DFT results

[r2SCAN meta-GGA] AlPt [P2₁3], suspended 1.58 nm diameter [100]-oriented nanowire, 66 atoms/cell, cell formula Al₃₃Pt₃₃: share of the bulk's bonds lost in the ideal cut (bonds of up to 3.12 Å) = 17 %, share of undercoordinated atoms in the ideal cut = 55 %
[r2SCAN meta-GGA] Ru [P6₃/mmc], suspended 0.99 nm diameter [0001]-oriented nanowire, 24 atoms per period: share of the bulk's bonds lost in the ideal cut (bonds of up to 3.17 Å) = 25 %, share of undercoordinated atoms in the ideal cut = 75 %
[r2SCAN meta-GGA] Cu [Fm-3m], free-standing 0.63 nm diameter [110] nanowire, 7 atoms per repeat: share of the bulk's bonds lost in the ideal cut (bonds of up to 3.03 Å) = 36 %, share of undercoordinated atoms in the ideal cut = 86 %
[DFT (PBEsol)] Pt [Fm3̄m], suspended 1.25 nm diameter [100]-oriented nanowire, 32 atoms per period: share of the bulk's bonds lost in the ideal cut (bonds of up to 3.32 Å) = 22 %, share of undercoordinated atoms in the ideal cut = 62 %